Crystal	Symmetry	System	Functional	Remark	Result
intermetallic Ru2Al3	I4/mmm, No. 139	off-center F_Al, Al 2a site	PBEsol	not checked against measurements	formation energy relative to that of F's most stable site (extreme Ru-rich limit, where a native defect costs no energy) 2.15 eV; formation energy relative to that of F's most stable site (extreme Al-rich limit, where a native defect costs no energy) 5.51 eV; formation energy relative to that of F's most stable site (chemical potentials midway between their two extremes) 3.69 eV
intermetallic Al3Ti	I4/mmm, No. 139	off-center F_Ti, D0_22 structure	RPBE	not checked against measurements	formation energy relative to that of F's most stable site (extreme Al-rich limit, where a native defect costs no energy) 0.00 eV; formation energy relative to that of F's most stable site (extreme Ti-rich limit, where a native defect costs no energy) 0.63 eV; formation energy relative to that of F's most stable site (chemical potentials midway between their two extremes) 0.00 eV